Calculated properties

According to rVV10+SOC, a 2D slab of rhombohedral UO2F2 [R-3m, no. 166] (1 monolayer) has an ionization energy of 9.0 eV. At the MACE-MPA-0 (machine-learned potential) level, Sc-site Zr (site 1 of 3) in rhombohedral Sc2S3 [R-3, no. 148] (1 in every 12 substituted) shows a substitution energy E_sub of 0.8 eV.